When Sc4Cu4PO7 (P-6m2) (middle pair) is calculated with DFT-HSE06 (remark: doubtful: the cells may be in different spin or electronic states, so their differences needn't come from the stated change), the computed widest gap near the Fermi level is 2.221 eV, the computed gap between filled and empty levels is 0.000 eV, the net spin moment of the cell is 0.500 μB and the largest spin moment on one atom is 0.078 μB. When a neutral Cd vacancy (site 3 of 3) in Pb4Cd3S5Te2 (P1, #1) (28-atom host supercell) is calculated with DFT (LDA), the computed widest gap near the Fermi level is 0.583 eV and the computed gap between filled and empty levels is 0.000 eV. We ran DFT-r2SCAN on RbKFe2Se4 (rubidium potassium iron selenide) (C2, #5) and found that its computed widest gap near the Fermi level is 1.107 eV and its computed gap between filled and empty levels is 1.107 eV. We ran DD-PBE0 on NaAu3ZrTe4 (sodium gold zirconium telluride) (P-43m, #215) and found that its computed widest gap near the Fermi level is 1.265 eV and its computed gap between filled and empty levels is 1.265 eV. When As at the Se position (site 1 of 3) in La3CuSnSe7 (lanthanum copper tin selenide) (P6_3, #173) (1 out of 14) is calculated with DFT-PBEsol, the computed widest gap near the Fermi level is 0.997 eV and the computed gap between filled and empty levels is 0.000 eV. When Te at the Se position in Mg3ZnSe4 (magnesium zinc selenide) (P-43m, #215) (6.25% Te doping) is calculated with DFT-HSE06, the computed widest gap near the Fermi level is 3.017 eV and the computed gap between filled and empty levels is 3.017 eV. When a neutral S self-interstitial in Mg2STe (R3m, #160) (64-atom host supercell) is calculated with DFT-HSE06, the computed widest gap near the Fermi level is 2.404 eV and the computed gap between filled and empty levels is 2.404 eV. When Cr at the Ru position in BaLaNiRuO6 (I-4, #82) (1 out of 4) is calculated with DFT-HSE06 (remark: doubtful), the computed widest gap near the Fermi level is 1.877 eV.